Simulation summary

chalcopyrite CuAlS₂, Ni on the Al site, 1 of 8 replaced
functional: r2SCAN
a-axis length: 5.282 Å
lattice constant c: 10.45 Å
mean dopant–neighbour distance over the 4 closest atoms: 2.237 Å
per-atom volume change ΔV/V0: -0.500 %

Mg₃TiNi₄ in P4/mmm, Ag on the Ni site (9-fold site), 1 of 16 replaced
functional: r2SCAN
a-axis length: 3.004 Å
lattice constant c: 12.44 Å
mean dopant–neighbour distance over the 9 closest atoms: 2.745 Å
per-atom volume change ΔV/V0: 1.878 %

Mg₅CdS₆, (010) slab, ~11 Å thick ({110} of the parent cubic lattice), outermost S replaced by Te
functional: r2SCAN
remark: doubtful: the gap is so narrow that the bands may be crossed or inverted
computed band gap Eg: 0.14 eV

Mg2YPt9 in P4/mmm
functional: r2SCAN
density of electronic states g(E) within roughly 0.4 eV on either side of the Fermi level: 0.735 states/eV per atom

FrK2CrO4 in I-42m, (100) surface, 6.4 Å film
functional: HSE06
EA: 0.86 eV

Sr₂ZnAl₃ in Cm, (010) surface plane, 7.0-Å-thick slab
functional: PET-OMat-S (machine-learned potential)
surface energy: 0.71 J/m²

Ru₂IrCo in P-6m2, Pt on the Co site, with 12.5% platinum
functional: PBEsol
remark: doubtful
total spin moment ms of the cell: 5.968 μB
maximum local spin moment: 1.019 μB

ordered Ba₁.₅Ca₀.₅SnSb₂ in C2
functional: PET-MAD-S 1.6 (machine-learned potential)
average volume per atom: 34.8 Å^3/atom

Hf2Pt2S3Se5 in P3m1, neutral O interstitial, 48-atom cell, from the pure elements
functional: MACE-MPA-0+D3(BJ) (machine-learned potential)
E_f: -1.94 eV

TaW₄ in I4/m, (100) surface plane, 14.2-Å-thick slab
functional: r2SCAN+SOC
remark: doubtful: it includes the strain energy of another functional's geometry
surface energy: 3.88 J/m²

Ti₂Sn₃SSe₉ in P1, P on the Se site (site 6 of 9), 1 of 18 replaced
functional: rVV10
density of electronic states g(E) within roughly 0.4 eV on either side of the Fermi level: 0.468 states/eV per atom

RbCaCO3F in P-6m2
functional: r2SCAN
electron band mass: 0.57 mₑ

IrRh3 in Pmmm, (110) surface, 6.6 Å film
functional: HSEsol+SOC
density of electronic states g(E) within roughly 0.2 eV on either side of the Fermi level: 0.848 states/eV per atom

ordered Cd₀.₅Hg₀.₅Se₀.₅Te₀.₅ in R3m, (11-20) surface plane, 8.9-Å-thick slab
functional: PET-MAD-S 1.6 (machine-learned potential)
surface energy: 0.22 J/m²

LaPdGa2Al4 in P4/mmm, Au substituting for Pd, 1 in 4
functional: LDA
density of electronic states g(E) within roughly 0.4 eV on either side of the Fermi level: 0.238 states/eV per atom

Ti₄SnTe₈ in R-3m
functional: HISS
computed gap between the highest occupied and lowest unoccupied levels: 0.000 eV